First-principles data

PtNi$_{4}$ (No. 12) was studied in EAM (force field) (remark: without LO-TO splitting), where its maximum zone-center phonon frequency (no LO-TO splitting) equals 297 cm⁻¹.
Within PW91, KCuNb$_{2}$O$_{6}$ (No. 155) (remark: doubtful: it includes the strain energy of another functional's geometry) is found to have a mixing energy relative to CuNbO$_{3}$ and KNbO$_{3}$ in the R$\bar{3}$c structure of 65.23 meV atom⁻¹.
ordered Sn$_{0.75}$Ge$_{0.25}$Se (No. 221) was studied in rev-vdW-DF2 (remark: doubtful: the cell and its end members may not have kept one structure), where its mixing energy relative to SnSe and GeSe in the Fm$\bar{3}$m structure equals 20.54 meV atom⁻¹.
A (110) slab of RuRhAl$_{2}$ (No. 123) (film thickness 4.2 Å) was studied in BLYP (remark: doubtful: it includes the strain energy of another functional's geometry), where its surface energy γ equals 1.57 J/m².